{"formula": "amorphous InGaZnO4 of low density (5.24 g/cm³)", "case": "Zn atom (bonded to 4 O; 3.77 Å from the defect) at an O vacancy holding one H (charge +1; as H on metal; the missing O was bonded to 1 Ga and 2 Zn; nearest metals Ga at 1.9 Å, Zn at 2.1 Å, Zn at 2.2 Å, Zn at 3.0 Å and Ga at 3.0 Å)", "xc": "r²SCAN", "remark": "such values missed their lab check; a learned potential made the glass; includes a lasting rearrangement of the glass", "⁶⁷Zn NQCC (C_Q) [MHz]": 22.9, "asymmetry parameter η of the electric field gradient tensor": 0.68}
{"formula": "OH-terminated α-cristobalite SiO2(101) bearing 4.9 single Si–OH groups per square nanometer", "case": "Cl atom (in CHCl3MoO2; bonded to Mo; Cl-Mo 2.29 Å; one of 2 alike) of the adsorbed product of the step O-MoCl4* + HCOOH → O-MoCl3(O2CH)* + HCl (earlier: MoCl5 binds at O-H and loses Cl as HCl), surface coverage 0.61 nm⁻²", "xc": "PBEsol ΔSCF on r2SCAN+rVV10 geometries", "remark": "not checked against measurements; the product may have lower forms", "ΔBE(Cl 2p3/2) vs. Cl bonded to H in HCl(g) [eV]": -2.55}
{"formula": "initially unpassivated copper (111) surface with hydrogen adsorbed to an areal density of 13.7 atoms/nm²", "case": "removal of one surface atom as CuH(g), lateral cell area of 0.66 nm²", "xc": "r2SCAN+rVV10", "remark": "not checked against measurements; an upper bound", "removal energy at the easiest site found, with any ligands taken from the surface [eV]": 4.61}
{"formula": "Hf2CoP", "sg": "No. 11", "case": "relaxed using the r2SCAN functional, b the shortest axis and c the longest", "xc": "LAK", "resistivity × mean free path (constant MFP, based on direction-averaged conductivity) [×10⁻¹⁶ Ω m²]": 15.3}
{"formula": "clean Mo(110)", "case": "reaction MoCl5 → MoCl4* + Cl* at a full inhibitor layer of benzotriazole (bound by benzotriazole → C6H5N3*; 2.0 per nm²), 1.54 nm² supercell, gas pressure 10 Pa", "xc": "transition-state theory on rev-vdW-DF2//r2SCAN+rVV10", "remark": "not checked against measurements; an upper limit; the inhibitors move aside, over an unknown barrier; with estimated vibrations", "log10 of the net rate per site in s⁻¹ at 250 °C, ignoring competing reactions": 4.1, "log10 of the net rate per site in s⁻¹ at 400 °C, ignoring competing reactions": 4.1, "log10 of the net rate per site in s⁻¹ at 550 °C, ignoring competing reactions": 4.0}
{"formula": "3C-SiC", "sg": "F-43m", "case": "interstitial O, neutral, 1e20 defects/cm³", "xc": "HSE06 (partly with r2SCAN force constants) + T-matrix and Boltzmann transport", "remark": "the same calculation in r2SCAN missed its lab check; from a small supercell, whose images affect the defect strongly; rough, as an atom is too loosely held to be harmonic", "lattice contribution to thermal conductivity at 300 K including boundary scattering with Lb = 20 nm [W/mK]": 32.8, "lattice contribution to thermal conductivity at 300 K including boundary scattering with Lb = 100 nm [W/mK]": 77.5, "lattice contribution to thermal conductivity at 300 K including boundary scattering with Lb = 1000 nm [W/mK]": 146}
{"formula": "an isolated pair of neutral K and Os atoms", "case": "lowest electronic state found", "xc": "scalar-relativistic r2SCAN", "E_HOMO at R = 0.3 Å [eV]": -4.53, "E_HOMO at R = 0.35 Å [eV]": -4.34, "E_HOMO at R = 0.4 Å [eV]": -3.87, "E_HOMO at R = 0.45 Å [eV]": -3.53, "E_HOMO at R = 0.5 Å [eV]": -3.36, "E_HOMO at R = 0.6 Å [eV]": -3.35}
{"formula": "chlorine-terminated Si(110) surface", "case": "reaction AsH3(g) + Cl* → AsH2* + HCl(g) (exchange with a surface group; the two bonds swap partners) at a surface Si atom, periodic cell with a 1.25 nm² cross section", "xc": "r2SCAN+rVV10", "remark": "includes the strain of a crowded layer; so low a frequency is only rough", "imaginary wavenumber of the transition state (lower limit) [1/cm]": 32}
{"formula": "GaP (gallium phosphide)", "sg": "No. 216", "case": "(111) ISF, 3% out-of-plane tensile strain, with work against the resulting constant stress counted in the energy", "xc": "r²SCAN", "expansion normal to the fault plane [Å]": 0.024, "electron potential-energy step across the fault, towards the cation face [eV]": -0.004}
{"formula": "gaseous Ir(hfac)⁻", "case": "anion of: (hexafluoroacetylacetonato)iridium", "xc": "ωB97M-V//ωB97X-D3(BJ)", "remark": "spin-contaminated", "ground-state spin multiplicity (2S + 1)": 2}
{"formula": "m-hafnia", "case": "In on the Hf site next to N on the O site (InHf–NO), charge +1, at a 3-fold site of O, C1 symmetry, local vibrational mode: the only one, mainly a stretch of O-N", "xc": "RPBE at r2SCAN's lattice", "remark": "its lab check passed, but had no case like this", "ν_harm [1/cm]": 946}
{"formula": "dissociative electron attachment to gas-phase Ni(NH2)2 producing Ni(NH2)⁻ and NH2", "xc": "PBE0-D3(BJ)//ωB97X-D3(BJ)", "remark": "not checked against measurements; a ground state's spin is unsure", "thermochemical threshold at 0 K [eV]": 2.55}
{"formula": "Nb(110) with a terrace F coverage of 7.3 nm⁻²", "case": "etch step *NbF2 + *F → NbF3(g) (the Nb is an adatom, and takes F from the terrace), lateral cell area of 1.23 nm²", "xc": "r2SCAN+rVV10", "remark": "not checked against measurements; the open-shell product is less sure", "reaction energy with the separated products as the final state [eV]": 4.09, "energy of the desorbed gaseous product relative to its adsorbed state [eV]": 3.37}
{"formula": "a free-standing (001) film of 16 cation layers cut from rutile (P42/mnm) GeO2", "case": "bare", "xc": "r2SCAN+rVV10", "remark": "the same calculation in HSE06 missed its lab check; the k-mesh can miss a band edge", "depth of the bulk valence band maximum below the average of the two surface vacuum levels [eV]": 7.12}
{"formula": "aqueous-phase silicon–nitrogen bond scission by HF2⁻ in silicon oxynitride modeled as the Si(OSiH3)(NH2)2-NHSiH3 cluster", "case": "microsolvated by 3 extra waters, 1 mol/L etchant, associative route", "xc": "ωB97M-V/C-PCM//B3LYP-D4", "remark": "this method missed its lab check; probably overstates the barrier, as another protonated group would leave first; ωB97M-V's Si-N barriers are far below those from measured etch rates", "ΔG‡(25 °C, largest rise from reactants or any earlier minimum) [kJ mol⁻¹]": 82.1, "base-10 logarithm of the per-bond Eyring rate in s⁻¹ at 25 °C and an etchant concentration of 1 mol L⁻¹": -1.6}
{"formula": "gaseous Ti(NEtMe)", "case": "name: (ethylmethylamido)titanium", "xc": "r2SCAN-D4//ωB97X-D3(BJ)", "remark": "not checked against measurements; a ground state's spin is unsure", "vertical ionization energy [eV]": 5.98, "first adiabatic ionization energy (cation relaxes to a rearranged structure) [eV]": 5.69, "vertical EA [eV]": 0.38, "electron affinity (adiabatic) [eV]": 0.46}
{"formula": "oxygen vacancy in amorphous In–Ga–Zn–O (In:Ga:Zn = 1:3:2)", "case": "averaged over oxygen sites bound to 1 indium, 1 gallium and 1 zinc atoms", "xc": "r²SCAN", "remark": "a learned potential made the glass; not checked against measurements", "energy offset from the mean O site, q = +2 [eV]": 0.00}
{"formula": "amorphous Al2O3 surface bearing 7.2 OH groups per nm²", "case": "reaction Mo(MeCp)(CO)2(NO) → Mo(MeCp)(CO)(NO)* + CO (Mo(MeCp)(CO)2(NO) = dicarbonyl(methylcyclopentadienyl)(nitrosyl)molybdenum) at a full inhibitor layer of (dimethylamino)trimethylsilane (bound by SiMe3(NMe2) + H* → SiC3H9* + C2H7N; 2.7 per nm²), lateral cell area: 1.11 nm²", "xc": "rev-vdW-DF2//r2SCAN+rVV10", "remark": "not checked against measurements; an unconfirmed saddle; one patch of a glass that a learned potential made; the slab has a lower form", "TS energy relative to separated reactants [eV]": 2.24, "activation barrier relative to the adsorbed state [eV]": 2.89, "shift of the transition-state energy by the inhibitor, inhibited less uninhibited surface, each at its best site [eV]": 1.90}
{"formula": "single indium adatom on suspended monolayer ZrS2 (1T polytype) without defects", "xc": "HSE06+rVV10 on r2SCAN+rVV10 geometries", "remark": "the same calculation in r2SCAN+rVV10 missed its lab check", "binding energy at the most stable site, relative to the free atom (positive = bound) [eV]": 2.42}
{"formula": "*NHN → *N2 + *H over Ir(111)", "xc": "r2SCAN+rVV10//rev-vdW-DF2", "remark": "the same calculation in rev-vdW-DF2 missed its lab check; the saddle is mainly another motion than the bond's breaking", "activation energy (Ea) relative to the adsorbed reactant state [eV]": 0.76}
{"formula": "amorphous 2:1:3 indium-gallium-zinc oxide", "case": "Zn atom (bonded to 4 O; 3.91 Å from the defect) at an O vacancy holding one H (charge -1; as H on metal; the missing O was bonded to 1 In, 2 Ga and 1 Zn; nearest metals Ga at 1.3 Å, In at 1.7 Å, Zn at 2.7 Å, Ga at 3.1 Å and Zn at 3.3 Å)", "xc": "LAK on r2SCAN geometries", "remark": "such values missed their lab check; a learned potential made the glass; metals trap two of the electrons, and in HSE06 such forms are almost never as stable as charge +1", "⁶⁷Zn NQCC (C_Q) [MHz]": 38.9}
{"formula": "W (tungsten)", "sg": "No. 229", "case": "N bound to a monovacancy, N adjacent to 5 W", "xc": "r²SCAN", "remark": "not checked against measurements", "ZPE-uncorrected E_bind(N_i–vacancy) with attraction taken as positive [eV]": 2.62, "Eb of interstitial N to the vacancy (with ZPE, Eb > 0 for attraction) [eV]": 2.62}
{"formula": "ordered Hf0.5Zr0.5O2", "sg": "No. 7", "case": "H in an interstitial position next to a native O interstitial (H_{i}–O_{i}), polar orthorhombic phase, Hf and Zr in alternate (001) planes, charge -3, C1 symmetry, local vibrational mode: the 2nd highest of 4", "xc": "r²SCAN", "kinetic energy distribution (KED) fraction for the H atom in the defect": 0.96}
{"formula": "gaseous GaH3(AsH3)", "case": "name: (arsine)trihydridogallium", "xc": "ωB97X-D3(BJ)", "Hirshfeld partial charge on gallium [e]": 0.17, "Hirshfeld atomic charge of each terminal H bound to the Ga centre [e]": -0.14, "Hirshfeld charge on the arsine ligand [e]": 0.26}
{"formula": "the reaction CH* → C* + H* on Si-terminated IrSi(011) (axes b < a < c)", "xc": "harmonic transition-state theory on rev-vdW-DF2", "remark": "this method missed its lab check on barriers; the surface itself rearranges", "log10 of the forward rate constant in s⁻¹ at 200 °C": -0.7, "log10 of the forward rate constant in s⁻¹ at 300 °C": 1.7, "log10 of the forward rate constant in s⁻¹ at 400 °C": 3.5, "log10 of the backward rate constant in site⁻¹ s⁻¹ at 300 °C and unit coverages": 6.8}
{"formula": "bare anatase TiO2(101)", "case": "etch step *OH + *OH → *O + H2O(g) (H2O forming from OH and a neighbouring OH; once the site has reacted with 2 HCl), lateral cell area of 1.16 nm²", "xc": "r2SCAN+rVV10", "Bader charge of the reacting H atom in the activated complex [e]": 0.64}
{"formula": "gas-phase reaction Ru(MeCp)(dmpd) + H2 → Ru(dmpd)H + MeCpH", "case": "dmpd: 2,4-dimethylpentadienyl", "xc": "transition-state theory on CCSD(T)//PBE0-D3(BJ)", "remark": "not checked against measurements; the saddle lies below the separated products; oxidative addition wasn't searched", "log10 of the effective first-order rate constant in s⁻¹ for 100 Pa of coreactant at 200 °C": -23.6, "log10 of the effective first-order rate constant in s⁻¹ for 100 Pa of coreactant at 300 °C": -17.7, "log10 of the effective first-order rate constant in s⁻¹ for 100 Pa of coreactant at 400 °C": -13.5}
{"formula": "P42/nmc tetragonal ZrO2, Be on 3.12% of cation sites, compensating O vacancies on 1.56% of O sites", "case": "zero stress, one Zr31BeO63 special quasirandom structure (SQS)", "xc": "r2SCAN+rVV10", "mean Bader net atomic charge on beryllium [e]": 1.76, "mean Bader net atomic charge on zirconium [e]": 2.69, "mean Bader net atomic charge on oxygen [e]": -1.35}
{"formula": "the gas-phase dissociative electron attachment e⁻ + Si(OH)2(OEt)2 → Si(OH)(OEt)2 + OH⁻", "xc": "B2GP-PLYP-D3(BJ)//ωB97X-D3(BJ)", "remark": "not checked against measurements", "thermochemical threshold at 0 K [eV]": 4.10}
{"formula": "ScSi", "sg": "Cmcm", "case": "(010) surface, outer planes as cut: Sc/Sc/Si/Si at depths of 0.0/2.2/2.8/4.4 Å, axes: 4.0 × 9.9 × 3.7 Å", "xc": "optB88-vdW//rev-vdW-DF2", "remark": "not checked against measurements", "specific surface energy (at mid-range chemical potentials) [J/m2]": 2.83}
{"formula": "gaseous (hexafluoroacetylacetonato)(vinyltrimethylsilane)copper (Cu(hfac)(vtms))", "case": "C atom (bonded to 3 H and Si; one of 3 alike), gas phase, single molecule", "xc": "RPBE ΔSCF on r2SCAN+rVV10 geometries", "remark": "its lab check passed, but lacked some of these elements", "C 1s XPS binding energy on the vacuum scale with single-line experimental calibration [eV]": 289.86, "C 1s chemical shift referenced to the carbon atom bonded to 4 H in the free CH4 molecule [eV]": -0.98}
{"formula": "AlN (aluminum nitride)", "sg": "No. 186", "case": "nitrogen recoil atom, wurtzite, coordinated by 4 Al, 192-atom supercell at 0 K, recoil direction about 3° from [11-20] and 38° from the direction to a bonded neighbor, impact parameter 0.2 Å with the N atom 3.1 Å ahead", "xc": "r2SCAN molecular dynamics", "remark": "not checked against measurements", "Ed (any lasting lattice damage) [eV]": 19.7, "displacement threshold energy Ed for creating a Frenkel pair of any atom [eV]": 19.7}